## monoclinic Ge2SSe in P21/c, No. 14
r2SCAN+rVV10 results
direction-averaged hole mass mh (harmonic mean): 0.988 m_0
total-energy difference E − E(ordered Pm): -1.461 meV per atom

## monoclinic Ge2MgN4Sn in Cm, No. 8, (001) biaxial strain, ε = +1.2%
PET-MAD-S 1.6+D3(BJ) (machine-learned potential) results
cell volume per atom: 13.4 A^3/atom